Computed values

compound; symmetry; case; method; remark; γ_surf [J m⁻²]
BaSO4; Pnma; (001) surface, 3.6 Å film; HSE06 hybrid DFT; -; 0.36
YAuSi (112̄0); P6₃mc, no. 186; film 6.4 angstroms in thickness; HISS+SOC; doubtful: it includes the strain energy of another functional's geometry; 1.63
BaPt₂As₂ (100); I4/mmm, no. 139; film 6.7 angstroms in thickness; DFT-LDA; doubtful: it includes the strain energy of another functional's geometry; 1.17
MgCdHgS₃ (010); Imm2, no. 44; film 4.1 angstroms in thickness; HSE06 hybrid DFT; -; 0.32
Pd₂AsTe (010); P2₁/c, no. 14; film 9.7 angstroms in thickness; r2SCAN meta-GGA; -; 0.72
MnFe₂Pt₈ (100); C2/m, no. 12; film 13.3 angstroms in thickness; r2SCAN+rVV10; doubtful: it includes the strain energy of another functional's geometry; 2.48
InGa₃P₃Sb (112̄0); P3m1, no. 156; film 10.1 angstroms in thickness; r2SCAN+rVV10+SOC; doubtful: it includes the strain energy of another functional's geometry; 0.65
Pd₃Ge (010); Pnma, no. 62; film 11.6 angstroms in thickness; HSE06 hybrid DFT; doubtful: it includes the strain energy of another functional's geometry; 1.53
HfZrN (112̄0); P3m1, no. 156; film 4.8 angstroms in thickness; r2SCAN meta-GGA; -; 2.20
Sc2TiB6; P6/mmm; (10-10) surface, 18.5 Å film; HSE06 hybrid DFT; doubtful: it includes the strain energy of another functional's geometry; 3.19
Sc₃SeS₂ (100); Immm, no. 71; film 3.7 angstroms in thickness; HSE12s; doubtful: it includes the strain energy of another functional's geometry; 0.94
Bi₂Se₃ (0001); R3̄c, no. 167; film 6.5 angstroms in thickness; MS-PBEl; doubtful: it includes the strain energy of another functional's geometry; 0.22
Fe2CoPt; I-4m2; (100) surface, 3.6 Å film; SevenNet-l3i5 (machine-learned potential); -; 1.36
Hf₄CN (100); I4₁md, no. 109; film 7.5 angstroms in thickness; BEEF-vdW; doubtful: it includes the strain energy of another functional's geometry; 2.38
TlTaSe₃ (001); Pnma, no. 62; film 22.1 angstroms in thickness; AM05; doubtful: it includes the strain energy of another functional's geometry; 0.08
Zr₅Zn₄Ga (110); P4/mmm, no. 123; film 4.4 angstroms in thickness; PET-MAD-S 1.6 (machine-learned potential); -; 1.76
La₂Ni₂Sn (100); P4/mbm, no. 127; film 7.5 angstroms in thickness; HSE12; doubtful: it includes the strain energy of another functional's geometry; 1.13
MgHgI₂ (112̄0); R3̄m, no. 166; film 6.1 angstroms in thickness; AM05; doubtful: it includes the strain energy of another functional's geometry; 0.15
KLi₂SbSe₄ (100); I4̄2m, no. 121; film 10.5 angstroms in thickness; r2SCAN meta-GGA; -; 0.27
TiSi₂C₃ (112̄0); P3m1, no. 156; film 4.7 angstroms in thickness; DFT (PBEsol); -; 2.54
TaSiC2; Cm; (010) surface, 6.5 Å film; HSEsol; doubtful: it includes the strain energy of another functional's geometry; 2.10
Mn₃ReO₆ (010); P2₁/c, no. 14; film 7.8 angstroms in thickness; PET-OMat-S (machine-learned potential); not the ground state; 0.85
ScInN₂ (010); Pmc2₁, no. 26; film 6.1 angstroms in thickness; r2SCAN meta-GGA; -; 1.37
MgZnSi₂O₆ (001); C2/c, no. 15; film 9.9 angstroms in thickness; r2SCAN meta-GGA; -; 1.37